DFT results

At the DFT-HSE06 level, VRe [Pm-3m] (remark: doubtful: it includes the strain energy of another functional's geometry) shows a ΔE relative to Imma of -48.66 meV atom⁻¹.